First-principles data

- H2O2-mediated Zr–O bond scission in the ZrO2 model cluster ZrF3-OZr(OH)3 in water without cleavage of the etchant's O–O bond, 3 additional explicit water molecules, 1 M etchant, alternative to the lowest pathway found, incoming group binds to the metal first: LC-ωPBE-D3(BJ)/SMD//B3LYP-D4 (remark: this method missed its lab check; the metal has fewer neighbors than in many solids, so may react far more easily than its film; the metal may hold too few waters; ωB97M-V's barriers on metals are below measured ones; forms with a further bridge, which can be much lower, were left out) Gibbs energy barrier at 25 °C (largest rise from the reactants or any minimum reached first) 52.0 kJ/mol
- loss of one Cl atom from adsorbed SiCl2I2 to the surface, forming SiClI2* and Cl*, on Si-terminated TaSi2(10-12): r²SCAN+rVV10//rev-vdW-DF2 (remark: not checked against measurements) reaction energy (each species adsorbed separately) -1.41 eV
- InGaZnO4 in non-crystalline form, one He atom, at the minimum-energy site of one simulation cell, centre 1.87 Å from the closest atom of the guest-free glass, closest contact He···O = 2.38 Å: r²SCAN+rVV10 (remark: not checked against measurements; a learned potential made the glass; bonds of the glass change) solution energy (from the free gas, negative if bound) 0.41 eV, zero-point correction to the solution energy 0.05 eV
- H2PO4⁻-assisted reaction Si(OH)F2-OSiH3 + H2O (aq, Si-O cleavage, SiO2 cluster model), 1 M etchant, 3 more waters treated explicitly, associative channel, distinct from the lowest-lying path found: r²SCAN-D4/SMD//B3LYP-D4 (remark: this method missed its lab check) Gibbs energy barrier at 25 °C (largest rise from the reactants or any minimum reached first) 35.4 kJ/mol
- [Pt(OH)5(H2O)]⁻ anion in water, geometry: octahedral, multiplicity: 1: B3LYP-D4/C-PCM with no outer waters shortest bond length from Pt to hydroxide 1.967 Å, longest bond length from Pt to hydroxide 2.022 Å, bond length from Pt to water 2.113 Å
- the reaction Pt(CH2)(CH3)* → Pt(CH3)* + CH2* on Pt(111): rev-vdW-DF2 Pt-C distance in the transition state (breaking bond) 2.56 Å, magnitude of the transition state's imaginary frequency (rigid slab) 35 cm-1, net Bader charge on the adsorbate in the transition state -0.02 e, zero-point correction to the forward barrier -0.05 eV
- Ru(10-15) (stepped surface) with Br on one top-plane Ru site, structural relaxation displaces bromine from the site: RPBE on rescaled rev-vdW-DF2 geometries (remark: the same calculation in rev-vdW-DF2 missed its lab check on pure metals) substitution energy (Br taken from gaseous HBr minus ½ H2, Ru returned to solid Ru) -1.14 eV, segregation energy (from the like site 3.9 Å deep, negative if this site is favored) -5.81 eV
- CsCl-type NiAl Σ9 (221)[1-10] symmetric tilt grain boundary with interstitial B, GB solute coverage = 1.35 atoms nm⁻²: r²SCAN + Landauer transport (remark: this method missed its lab check on pure metals' clean boundaries; a lower structure may exist; may not be converged) specific resistance added to the clean boundary's 0.13 fΩ m², specific resistance 1.25 fΩ m², mean electron reflection probability 56.9 %, Landauer conductance per area 0.4566 ×10¹⁵ S/m²
- alpha-quartz SiO2, Au-on-Si substitution (AuSi), charge +1, spin 1, about C1 symmetry, nucleus: O with 1 Si at 1.65 Å and 1 Au at 1.87 Å, 1.87 Å from the atom with the most spin, the higher in isotropic coupling's size of 2 such: HSE06 isotropic ¹⁷O hyperfine coupling a -12.6 MHz, axial ¹⁷O hyperfine coupling b (A∥ = a + 2b) -29.8 MHz, quadrupole coupling eQVzz/h of ¹⁷O 8.35 MHz, field-gradient asymmetry η 0.71, net spin on the atom (in its Voronoi cell) 0.360 electrons, net s spin on the atom (in its PAW sphere) 0.006 electrons
- H/Si(110) at a coverage of one H on every top-layer Si atom, etch step (*Si)SiCl3 → *SiCl + SiCl2(g) (SiCl2 leaving; once the site has reacted with 2 HCl), 1.25 nm² supercell: r²SCAN+rVV10 (remark: may include the relief of strain in an etched pit) length of the new Si-Cl bond in the product 2.09 Å
- Y-doped layered hexagonal GaN (33.3% of cation sites, layers held flat), ε_xx = ε_yy = +1% referred to the wurtzite phase's (0001) plane, one SQS realization, Ga32Y16N48: r²SCAN+rVV10 volume per cation site 25.81 Å³, c/a ratio 1.475, mean in-plane stress (positive if tensile) -9.2 GPa
- gas-phase reaction Zr(MeCp)(OMe)3 → Zr(MeCp)(OMe)2 + OMe: CCSD(T)//PBE0-D3(BJ) (remark: not checked against measurements) bond dissociation enthalpy at 298 K 447.3 kJ/mol
- Ge (space group Fd-3m), in tension along [221], other stresses relaxed: r2SCAN (remark: this method missed its lab check) ideal tensile strength (first peak of the true stress) 14.4 GPa, ratio of the ideal strength to the Young's modulus 0.100
- Ti(NMe2)4 adsorbed on a free sheet of graphene, molecularly adsorbed at 0.77 per nm²: RPBE-D3//r²SCAN+rVV10 (remark: not checked against measurements) adsorption energy (negative if bound) -0.66 eV
- H2SO4-mediated In–As bond scission in the InAs model cluster In(OH)2(H2O)-AsH2 in water, extra explicit H2O: 3, etchant: 1 mol/L, preassociated, pathway: metal binds incoming ligand first: ωB97M-V/C-PCM//B3LYP-D4 (remark: this method missed its lab check; includes the metal's uptake of water; the metal may hold too few waters) Gibbs energy of the reactant complex relative to the separated reactants (25 °C) -90.3 kJ/mol, Gibbs energy of the first intermediate relative to the separated reactants (with the bond whole and a new group other than water on the metal, 25 °C) -114.8 kJ/mol, Gibbs energy of the second transition state relative to the separated reactants (2 H transfers, 25 °C) -6.6 kJ/mol, Gibbs energy of the second intermediate relative to the separated reactants (with the bond whole and a new group other than water on the metal, 25 °C) -61.6 kJ/mol, Gibbs energy of the third transition state relative to the separated reactants (In-O forms, 25 °C) -48.3 kJ/mol, Gibbs energy of the third intermediate relative to the separated reactants (with the bond whole and a new group other than water on the metal, 25 °C) -60.8 kJ/mol
- CH3C(O)2CHC(CH3)O(ad) → acac(ad) + O(ad) on iridium (211), acac: acetylacetonate: r²SCAN+rVV10//rev-vdW-DF2 (remark: the same calculation in rev-vdW-DF2 missed its lab check) activation barrier from the adsorbed reactant 0.26 eV